First-principles data

Crystal, Space group, Method, Pt-site bond length averaged over the 10 nearest neighbours [Å]
W2GePt3, No. 8, r²SCAN, 2.767